Calculated properties

According to transition-state theory on r2SCAN+rVV10 (no better than guessing on published processes), the initial uptake of HfCl4 after the inhibitor CF3COOH (100 Pa; a layer with a one-molecule gap in each cell wherever it stays) on Cu(111) (clean) vs. a-SiO2 (4.1 OH nm⁻²) (p_precursor = 10 Pa) (remark: this method missed its lab check on sticking probabilities; first steps on ideal surfaces, not a film's selectivity; one patch of a glass that a learned potential made; the limits are for a further step that takes 1 s or no time; the slab has a lower form; this approach missed its lab check on selectivity; uptake on Cu(111) is rough) has a lower bound on the uptake rate on Cu(111) relative to that on SiO2 at 250 °C, as log10 of -2.1 and a log10(uptake rate on Cu(111) / uptake rate on SiO2) at 250 °C, upper limit of -0.3.